{"compound": "Cl/Si(100)-(2×1) (1 Cl per dimer atom) vs a-HfO2 (OH density 6.7 nm⁻²)", "system": "initial uptake of MoO2Cl2 after the inhibitor (dimethylamino)trimethylsilane (100 Pa; a layer with a one-molecule gap in each cell wherever it stays), under 10 Pa of precursor", "method": "transition-state theory on optB88-vdW//r²SCAN+rVV10 (no better than guessing on published processes)", "remark": "r2SCAN+rVV10 missed its lab check on sticking probabilities; first steps on ideal surfaces, not a film's selectivity; one patch of a glass that a learned potential made; the limits are for a further step that takes 1 s or no time; this approach missed its lab check on selectivity", "lower bound on log10 of the ratio of the uptake rate on Cl-terminated Si to that on HfO2 at 250 °C": -13.8, "upper bound on log10 of the ratio of the uptake rate on Cl-terminated Si to that on HfO2 at 250 °C": -7.0}